Simulation summary

1. Sb(C6H5O7)(OH)3⁻ (aq), octahedral, singlet, ligand bound by 1 alcohol O and 2 carboxyl O, protonated at carboxyl O; ligand, in any protonation state: citrate: ωB97M-V/SMD//B3LYP-D4 with no outer waters Wiberg bond order from Sb to the ligand's alcohol O 0.56, lowest Wiberg bond index (WBI) among the Sb–carboxyl O bonds 0.39, highest Wiberg bond index for coordination of the ligand's carboxyl oxygen to antimony 0.43, lowest Sb–OH Wiberg bond index 0.63, largest Sb–hydroxide Wiberg bond order 0.64